First-principles data

crystal; space group; functional; computed lowest direct bandgap [eV]; bandgap calculated with spin–orbit coupling (SOC) [eV]
BaGaF5; P212121; hybrid DFT (HSE06); 8.61; 8.59